crystal; space group; system; method; remark; result
GaMe3 adsorbed on Si(111), with one F on each top Si atom; -; molecular adsorbate, areal density 0.87 nm⁻²; r2SCAN+rVV10; an idealized termination; closest nonbonded contact between adsorbate Ga and surface F 2.58 Å
reaction Ni(acac)2(g) + 6 HCOOH(g) → Ni(s) + 16 CO(g) + 13 H2(g); -; acac: acetylacetonate; CCSD(T) with measured sublimation enthalpies; -; enthalpy of reaction at 298 K 12.58 eV
amorphous InGaZnO_x (In/Ga/Zn molar ratio 1/4/1); -; O atom (bonded to 1 Ga and 2 Zn at 1.90 to 1.98 Å), pristine structure from quench run 3; HSE06 on r2SCAN geometries; "such values missed their lab check; a learned potential made the glass"; ¹⁷O C_Q 3.73 MHz
amorphous SiO2 with 4.1 Si-CH3 per nm²; -; one impact of a neutral 25 eV Kr atom, incident along the normal, aimed at a point 0.1 Å from the highest Si atom, on a line that passes 1.28 Å from H 1.7 Å above the top and 1.40 Å from C 0.8 Å above the top, slab at 0 K; r2SCAN+rVV10 on r2SCAN geometries; "not checked against measurements; one trajectory, not a mean; a learned potential made the glass; too near zero to tell its sign"; energy of the relaxed post-impact slab and all outgoing species at rest, relative to the initial slab plus the isolated projectile 0.23 eV
amorphous In-Ga-Zn oxide (In:Ga:Zn = 4:1:1); -; "O atom (bonded to 4 In; 3.11 Å from the defect) at an O vacancy (charge 0; the missing O was bonded to 4 In; nearest metals In at 1.8 Å, In at 2.1 Å, In at 2.2 Å, In at 2.8 Å and In at 3.5 Å)"; r²SCAN; "such values missed their lab check; a learned potential made the glass; includes a lasting rearrangement of the glass"; "¹⁷O C_Q -1.20 MHz; asymmetry parameter η of the electric field gradient tensor 0.78"
Cu; Fm-3m; substitutional Ta-Ta pair on Cu sites, supercell size: 108 sites; r²SCAN; -; Ta–Ta interatomic distance (most energetically favourable geometry identified) 2.68 Å
RuHCl3* + H* -> RuCl3* + H2* on Al/Ru-terminated RuAl (110); -; -; optB88-vdW//rev-vdW-DF2; this method puts whole depositions too far uphill; energy change of the surface reaction, each species adsorbed on its own 0.72 eV
the gas-phase protolysis Al(CH3O)(CH3)Cl + CH3OH → Al(CH3O)2Cl + CH4; -; -; PW6B95-D3(BJ)//ωB97X-D3(BJ); the same calculation in ωB97M-V missed its lab check on activation energies; activation enthalpy at 298 K relative to the separated reactants on the singlet surface -12.1 kJ mol⁻¹
Cl* on Si-terminated Mo3Si(110) with F preadsorbed at a coverage of 14.8 nm⁻²; -; surface cell area 1.35 nm²; r2SCAN+rVV10//rev-vdW-DF2; "the same calculation in rev-vdW-DF2 missed its lab check on clean surfaces; the surface itself rearranges; the layer has a lower arrangement that the search missed; may include a further rebuilding of the surface"; binding energy to the surface (negative if bound) -3.34 eV
amorphous InGaZnO_x (In/Ga/Zn molar ratio 2/1/1); -; "Zn atom (bonded to 4 O; 2.63 Å from the defect) at interstitial H (charge -1; as a hydroxyl; nearest metals Zn at 2.6 Å, Ga at 2.7 Å, In at 2.7 Å, In at 2.7 Å and Zn at 3.1 Å)"; r²SCAN; "not checked against measurements; a learned potential made the glass; it may ionize in a larger cell; metals trap two of the electrons, and in HSE06 such forms are almost never as stable as charge +1; without the cell's charged background, about 0.2 eV higher per unit of positive charge; with the core hole its sign may differ"; "initial-state Zn 1s core-level binding energy shift relative to the Zn average in the defect-free film 0.11 eV; initial-state Zn 1s core-level binding energy shift relative to the same atom in the defect-free structure -0.06 eV"
diamond-cubic Ge; -; nearest-neighbor In_{Ge}–V_{Ge} pair, at the measured lattice, charge -1, atom: Ge with 3 Ge at 2.46 to 2.49 Å and 1 In at 2.83 Å, 2.2 Å from the defect; r2SCAN ΔSCF; "such values missed their lab check; the ground state's spin is unsure; one k-point can split like atoms by about 0.3 eV"; initial-state contribution to the Ge 2p core-level shift relative to the perfect crystal -0.70 eV
In-Ga-O in the amorphous phase (In:Ga at. ratio 1:2); -; "O atom (neighbours Ga at 1.88 Å (which has 4 O), Ga at 2.01 Å (5 O), In at 2.16 Å (5 O), In at 2.45 Å (5 O); 1.63 Å from the defect) at an O vacancy (charge +2; the missing O was bonded to 2 In and 1 Ga; nearest metals In at 2.1 Å, Ga at 2.2 Å, In at 2.5 Å, In at 2.9 Å and In at 3.1 Å), convolved with a 1 eV broadening function, energies calibrated on the observed peak of ZnO"; r2SCAN with half a core hole; "such values missed their lab check; a learned potential made the glass; includes a lasting rearrangement of the glass"; "oxygen K-edge photoabsorption onset (defined by σ reaching 0.25 Mb) 532.30 eV; O K-edge XAS centroid (528–548 eV) 538.59 eV; O K-edge XAS peak position (only peak) 536.7 eV"
single Co interstitial in amorphous SiOₓ, x = 1.75; -; for q = -1, averaged over cells with only the lowest-energy site of each counted; r²SCAN; "this method missed its lab check; the glass is a bond-switching model"; nearest-neighbour distance from Co 1.81 Å
pristine iridium (111) substrate; -; "C atom (bonded to H and 2 C, and to Ir of the surface; C-C 1.48 to 1.52 Å, C-surface Ir 2.12 Å; one of 3 alike) of intact adsorbed CpH, adsorption density 0.98 nm⁻²"; RPBE ΔSCF on r2SCAN+rVV10 geometries; not checked against measurements; core-level C 1s binding-energy shift (relative to C bonded to H and 2 C in gaseous CpH, a mean over 3 such atoms, after adding the adsorbate-free surface's work function) -1.02 eV
H-covered Si(001)-2×1, strained by −3.0% in its plane; -; neutral S atom on Si's site, 2.22 nm² cell; RPBE//r2SCAN+rVV10; "r2SCAN+rVV10 missed its lab check; a carrier lies partly on the slab's underside; a state is metallic, and so sensitive to the k-mesh"; segregation energy from the ninth atomic layer to the top atomic layer, with that site's H gone to the gas as ½ H2 (negative if favourable) -1.24 eV
amorphous InGaZnO_x (In/Ga/Zn molar ratio 10/1/1); -; "In atom (neighbours O at 2.08, 2.14, 2.24 and 2.28 Å; H at 1.87 Å; nearest metal In at 3.12 Å; 1.87 Å from the defect) at an O vacancy holding one H (charge +1; as H on metal; the missing O was bonded to 3 In and 1 Zn; nearest metals In at 2.2 Å, In at 2.3 Å, Zn at 2.7 Å, In at 2.7 Å and Zn at 3.6 Å)"; HSE06 ΔSCF on r2SCAN geometries; "not checked against measurements; a learned potential made the glass; without the cell's charged background, about 0.2 eV higher per unit of positive charge"; In 3d core-level shift (CLS) from the mean In binding energy in the pristine film 0.60 eV